AgZn2InSe4 (I-42m), -4.5% biaxial strain in the (001) plane
functional: AM05
lowest Γ-point phonon frequency excluding acoustic modes (imaginary reported as negative): 27.67 cm⁻¹

Ti3S3Se2Te (R3), on the lattice of Hf3S3Se2Te
functional: rVV10
lowest Γ-point phonon frequency excluding acoustic modes (imaginary reported as negative): 53.88 cm⁻¹

CdHgZn2Te4 (P-42m)
functional: SOGGA
lowest Γ-point phonon frequency excluding acoustic modes (imaginary reported as negative): 23.36 cm⁻¹

Cd2Hg2ZnS5 (I-4m2), -1.5% biaxial strain in the (001) plane
functional: HSE06 hybrid DFT
lowest Γ-point phonon frequency excluding acoustic modes (imaginary reported as negative): 28.17 cm⁻¹

Pb5S4Te (R-3m)
functional: r2SCAN meta-GGA
lowest Γ-point phonon frequency excluding acoustic modes (imaginary reported as negative): 12.08 cm⁻¹

W2SO5 (P4mm)
functional: GGA-PBEsol
remark: doubtful: it relaxed to a cell whose proportions differ from the given one's by over 8%
lowest Γ-point phonon frequency excluding acoustic modes (imaginary reported as negative): -60.87 cm⁻¹

CdIn4P4Se (R3m)
functional: PET-OMAD-S (machine-learned potential)
lowest Γ-point phonon frequency excluding acoustic modes (imaginary reported as negative): 31.91 cm⁻¹
lattice thermal conductivity (κxx + κyy + κzz)/3 at 300 K: 13.58 W/mK
κ_lat ⊥ c at 300 K: 15.62 W/mK
c-axis component of the lattice thermal conductivity tensor at 300 K: 9.513 W/mK
lattice thermal conductivity (κxx + κyy + κzz)/3 at 300 K with one isotope per element: 13.76 W/mK

CsScO2 (P4/nmm)
functional: vdW-DF-cx
lowest Γ-point phonon frequency excluding acoustic modes (imaginary reported as negative): 64.13 cm⁻¹

ilmenite-type MgGeO3 (R-3), +3% biaxial strain in the (10-10) plane, other dimensions held
functional: GGA-PBEsol
lowest Γ-point phonon frequency excluding acoustic modes (imaginary reported as negative): 178.8 cm⁻¹

Si2Te (Cmcm), at 2 GPa
functional: rVV10
lowest Γ-point phonon frequency excluding acoustic modes (imaginary reported as negative): 32.45 cm⁻¹

InAsS (P21/m), +1.6% uniaxial strain along [100]
functional: r2SCAN meta-GGA
lowest Γ-point phonon frequency excluding acoustic modes (imaginary reported as negative): 31.79 cm⁻¹

In2GaAl2As5 (R3m), at 1 GPa
functional: r2SCAN meta-GGA
lowest Γ-point phonon frequency excluding acoustic modes (imaginary reported as negative): 36.55 cm⁻¹

TlRbSe (F-43m)
functional: SevenNet-0 (machine-learned potential)
lowest Γ-point phonon frequency excluding acoustic modes (imaginary reported as negative): 55.55 cm⁻¹

B3As2Sb (I-4m2), at 2.5 GPa
functional: GGA-PBEsol
lowest Γ-point phonon frequency excluding acoustic modes (imaginary reported as negative): 132.0 cm⁻¹
lattice thermal conductivity (κxx + κyy + κzz)/3 at 300 K: 301.0 W/mK
κ_lat ⊥ c at 300 K: 363.8 W/mK
lattice thermal conductivity (κxx + κyy + κzz)/3 at 300 K with one isotope per element: 359.0 W/mK

Mg2SiGeSb4 (I-4)
functional: PET-OMat-S (machine-learned potential)
lowest Γ-point phonon frequency excluding acoustic modes (imaginary reported as negative): 42.53 cm⁻¹

SrMgAg5 (I-4m2), +0.75% uniaxial strain along [001]
functional: r2SCAN meta-GGA
lowest Γ-point phonon frequency excluding acoustic modes (imaginary reported as negative): 64.19 cm⁻¹